Crystal & Space group & Functional & Result \\
\hline
zirconium silicon telluride (ZrSiTe) & P4/nmm, no. 129 & r2SCAN+rVV10 & shear modulus 44 GPa; Young's modulus 103 GPa \\
Cu3InTe4 & P3m1, no. 156 & DFT-r2SCAN & computed band gap 0.0 eV \\
Ca3Ag3SiP2 & P-62m, no. 189 & DFT-r2SCAN & volume 20 Å³ per atom \\
Ni2V4O9 & Cc & DFT-HSE06 & computed band gap 1.1 eV \\